{"compound": "a shorted capacitor of polar (Pca21) Hf0.5Zr0.5O2 (001) between W(110) electrodes", "system": "8 cation planes thick, ordered alloy, bcc W strained to fit the film, abrupt single-domain model, polarization counted from cubic fluorite, with 1 O added for each outermost cation at its top interface, at the top electrode", "method": "r2SCAN+rVV10", "remark": "this method missed its lab check; includes any change in the interface's bonding", "electron barrier with polarization pointing away from the electrode minus that with it pointing toward the electrode [eV]": 0.63, "λ_eff [Å]": 0.052}
{"compound": "a shorted capacitor of polar (Pca21) Hf0.5Zr0.5O2 (001) between Ta-ended TaN(111) electrodes", "system": "8 cation planes thick, ordered alloy, rock-salt TaN strained to fit the film, abrupt single-domain model, polarization counted from cubic fluorite, with 1/2 O removed for each outermost cation at its top interface, at the top electrode", "method": "PBEsol with a finer k-mesh on r2SCAN+rVV10 geometries", "remark": "the same calculation in r2SCAN+rVV10 missed its lab check; an electrode reconstructed; includes any change in the interface's bonding", "electron barrier with polarization pointing away from the electrode minus that with it pointing toward the electrode [eV]": 0.60}
{"compound": "short-circuited TiN(111)/Pca2_1-Hf₀.₅Zr₀.₅O₂(001)/TiN(111) heterostructure with each electrode terminated by its Ti plane", "system": "8 cation planes thick, ordered alloy, rock-salt TiN strained to fit the film, abrupt single-domain model, polarization counted from cubic fluorite, with Nb in place of all the outermost cations and 1/2 O added for each outermost cation at its top interface, at the bottom electrode", "method": "RPBE on r2SCAN+rVV10 geometries", "remark": "the same calculation in r2SCAN+rVV10 missed its lab check; includes any change in the interface's bonding", "electron barrier with polarization pointing away from the electrode minus that with it pointing toward the electrode [eV]": 0.58}
{"compound": "Mo/o-Hf₀.₅Zr₀.₅O₂/Mo stack in short circuit ((001)-oriented Pca2_1 film, (110)-oriented metal)", "system": "8 cation planes thick, ordered alloy, bcc Mo strained to fit the film, single domain, polarization counted from cubic fluorite, with Ge in place of all the outermost cations at its top interface, at the bottom electrode", "method": "PBEsol with a finer k-mesh on r2SCAN+rVV10 geometries", "remark": "the same calculation in r2SCAN+rVV10 missed its lab check; an interface reacted; includes any change in the interface's bonding", "electron barrier with polarization pointing away from the electrode minus that with it pointing toward the electrode [eV]": 0.05}
{"compound": "a shorted capacitor of polar (Pca21) Hf0.5Zr0.5O2 (111) between Pt(111) electrodes", "system": "6 cation planes thick, ordered alloy, fcc Pt strained to fit the film, abrupt single-domain model, polarization counted from cubic fluorite, with 1/2 O removed and 1/2 N added for each outermost cation at its top interface, at the bottom electrode", "method": "TASK on r2SCAN+rVV10 geometries", "remark": "the same calculation in r2SCAN+rVV10 missed its lab check; an electrode reconstructed; includes any change in the interface's bonding", "electron barrier with polarization pointing away from the electrode minus that with it pointing toward the electrode [eV]": 0.08}
{"compound": "shorted Zn₀.₆₇Mg₀.₃₃O thin-film capacitor (wurtzite structure, (0001) orientation) with WN(0001) electrodes terminated by nitrogen", "system": "WN of NiAs structure type constrained to the film's in-plane cell, ordered alloy 8 cationic layers thick with minority cations along zigzag chains, one domain, sharp interfaces", "method": "RPBE on r2SCAN+rVV10 geometries", "remark": "the same calculation in r2SCAN+rVV10 missed its lab check; an electrode reconstructed; carriers spilled into the film in r2SCAN+rVV10, so barriers and fields reflect a pinned band edge, not the interface; includes any change in the interface's bonding", "electron barrier with polarization pointing away from the electrode minus that with it pointing toward the electrode [eV]": 0.49}